First-principles data

r2SCAN+rVV10 with HSE06 band edges gives LuMg (100) [Pm-3m] on top of InI (010) [Cmcm] (remark: this method failed a lab check: a barrier's change between two metals on one substrate) a Schottky barrier height for electrons of 0.13 eV and a Schottky barrier height for holes of 1.28 eV.
r2SCAN+rVV10 gives a film of Bi2Te2Se (0001) [R-3m] on SiC (110) [F-43m] an interfacial work of separation of 0.50 J/m², a shortest interatomic distance across the interface of 2.17 angstrom and an interface dipole potential of -0.79 eV.
r2SCAN+rVV10 gives a film of CaF2 (110) [Fm-3m] on Si3Ge (112) [P-4m2] [diamond structure (110)] an interfacial work of separation of 0.88 J/m², a shortest interatomic distance across the interface of 1.78 angstrom and an interface dipole potential of -3.29 eV.
r2SCAN+rVV10 predicts that a film of WS2 (0001) [P63/mmc] on Cu3TaS4 (110) [P-43m] has an interfacial work of separation of 0.39 J/m², a shortest interatomic distance across the interface of 2.21 angstrom and an interface dipole potential of -0.48 eV.
r2SCAN gives the ZnO (10-10)–Zr5Si3 interface a specific interfacial energy of -1.41 J/m².
r2SCAN+rVV10 predicts that the 2D heterostructure GeS/PtSSe has an E_bind of 17.81 meV/Å², a d_int of 3.272 angstrom and an interface dipole energy of -0.054 eV.
r2SCAN gives the β-Ga2O3 (100)–PdSn3 interface a specific interfacial energy of 1.20 J/m².
r2SCAN+rVV10 with HSE06 band edges gives CoS2 (100) [Pa-3] on top of AlInP2 (001) [P-4m2] [zincblende (100)] (remark: this method failed a lab check: a barrier's change between two metals on one substrate) a Schottky barrier height for electrons of 1.42 eV and a Schottky barrier height for holes of 0.77 eV.